Simulation summary

1. MgZnTe2 [R3m]: GGA-PBEsol lowest optical phonon at the zone centre (negative if imaginary) 39.15 cm⁻¹
2. 1T-TiSe2: PBE+D3(BJ) lowest optical phonon at the zone centre (negative if imaginary) 140.6 cm⁻¹